Computed values

[TPSS] Al₂In₂Sb₃N (Cmm2, #35): energy of mixing from In4Sb3N and Al4Sb3N in the P-43m structure = -24.16 meV/atom